First-principles data

Calculations on Ga4Zn3PdSr2 (P-4m2, #115) with DFT-r2SCAN yield a plasma frequency of 5.40 eV, a rms Fermi velocity of 7.10 ×10⁵ m/s, a resistivity times mean free path of 12.9 ×10⁻¹⁶ Ω m², a lowest plasma frequency of 3.95 eV, a highest plasma frequency of 6.00 eV and a resistivity times mean free path along best axis of 10.2 ×10⁻¹⁶ Ω m².

Calculations on CuNi2La (R-3m, #166) with DFT-r2SCAN yield a unscreened plasma energy of free electrons of 4.70 eV, a least unscreened plasma energy over polarisations of 2.95 eV, a lowest plasmon of 8.34 eV, a plasmonic quality −ε1/ε2 at 633 nm of 0.14, a sunlight absorbed by an opaque piece of 40 % and a daylight through a 10 nm film of 26 %.

With DFT-HSE06, we obtain for Ba7SbSe5 (Cmcm) a calculated least direct gap of 0.16 eV.

Calculations on W2As3 (C2/m, #12) with DFT-r2SCAN yield a shear modulus of 85.3 GPa, a Young's modulus of 214 GPa, a Poisson ratio of 0.25, a density of 11.3 g/cm³, a hydrostatic bulk modulus of 142 GPa and a universal anisotropy index of 1.0.

Calculations on Fe2Ti3Sn(PO4)6 (P1) with r2SCAN+U yield an electron density of states mass of 13 m_e, an effective density of conduction states at 300 K of 1.2e+21 per cm³, a distance to the next conduction band of its spin of 0.25 eV, a distance to the conduction bottom of the other spin of 0.34 eV, a hole mass of 43 m_e and a hole density of states mass of 12 m_e.

Calculations on GdCs3F6 (I4/m, #87) with DFT-r2SCAN yield a magnetisation of 0.34 T.

With DFT-r2SCAN, we obtain for Al5Cu4La2 (Fmmm, #69) an electrons per atom (filled shells, La 5d) of 2.3, a band centre from the Fermi level (filled shells, La 5d) of -2.38 eV, an electrons per atom (filled shells, La 4f) of 0.2, a band centre from the Fermi level (filled shells, La 4f) of -1.82 eV, an electrons per atom (filled shells, Cu 3d) of 9.7 and a band centre from the Fermi level (filled shells, Cu 3d) of -3.69 eV.

With r2SCAN shifted to the HSE06 gap+SOC, we obtain for ScCuPbSe3 (Cmcm, #63) a refractive index at long wavelengths of 3.37, an electronic permittivity of 11.3, a refractive index at 589 nm of 4.53, a birefringence at long wavelengths of 0.123, a birefringence at 589 nm of 0.171 and an onset of direct absorption at 1 per μm of 1.84 eV.

With DFT-r2SCAN, we obtain for Sc2AuZn (Fm-3m) a states at Fermi level with spin-orbit coupling of 0.63 per eV per atom.

Calculations on Sc2NiN2 (I4/mmm, #139) with DFT-r2SCAN yield a plasma frequency of 2.45 eV, a rms Fermi velocity of 4.26 ×10⁵ m/s, a resistivity times mean free path of 36.8 ×10⁻¹⁶ Ω m², a lowest plasma frequency of 1.59 eV, a highest plasma frequency of 2.78 eV and a resistivity times mean free path along best axis of 29.3 ×10⁻¹⁶ Ω m².

With r2SCAN+rVV10, we obtain for Sb2Te (Cmcm, #63) a states at the Fermi level per eV per atom of its element (Sb 5s) of 0.058, a states at the Fermi level per eV per atom of its element (Sb 5p) of 0.39, a states at the Fermi level per eV per atom of its element (Te 5s) of 0.035 and a states at the Fermi level per eV per atom of its element (Te 5p) of 0.47.

Calculations on IrNiVTa (Pmmm, #47) with DFT-r2SCAN yield an absorption of a small sphere in water (400 to 700 nm) of 11 μm²/μm³ and an absorption of a small sphere in water (700 to 1350 nm) of 3.9 μm²/μm³.

Calculations on Ag6ZnIn (R-3) with DFT-r2SCAN yield an absorption of a small sphere in water (400 to 700 nm) of 14 μm²/μm³ and an absorption of a small sphere in water (700 to 1350 nm) of 2.6 μm²/μm³.

With DFT-r2SCAN, we obtain for Er2Mn12P7 (P-6) a states at the Fermi level of 0.54 per eV per atom.

With DFT-r2SCAN, we obtain for TiNaRb2OF5 (I4mm, #107) a volume of 15.2 Å³ per atom.

Calculations on VBaSeS2 (Amm2, #38) with DFT-r2SCAN yield a Curie temperature of 362 K, a mean field temperature of 762 K, a Curie Weiss temperature of 762 K and a magnon bandwidth of 684 meV.